Computed values

Compound & Case & Functional & Remark & ΔE$_B$(O 1s, initial state) with respect to the pristine-film O average [eV] & O 1s BE shift (initial state only, same atom, defective minus pristine) [eV] \\
\hline
a-InGaZnO$_4$ (cooling rate 3 K/ps) & O atom (bonded to 1 Ga and 2 Zn; 2.90 Å from the defect) at interstitial H (charge -1; as a hydroxyl; nearest metals Ga at 2.4 Å, Zn at 2.5 Å, Zn at 2.9 Å, Zn at 2.9 Å and Ga at 3.1 Å) & r²SCAN & not checked against measurements; a learned potential made the glass; metals trap two of the electrons, and in HSE06 such forms are almost never as stable as charge +1; without the cell's charged background, about 0.2 eV higher per unit of positive charge; with the core hole its sign may differ & -0.33 & 0.11 \\